Simulation summary

With r2SCAN+rVV10, we obtain for a parallel bilayer of boron phosphide on WS2 in AbA Ab stacking (sites lettered from the bottom, anions in capitals, strained to a common lattice) (remark: not checked against measurements) an energy relative to AbA Bc stacking of 44.90 meV per unit cell, a distance from the top atomic plane of the lower layer to the bottom atomic plane of the upper layer of 3.714 angstrom and a ΔV (top vacuum − bottom vacuum) of 56.3 mV.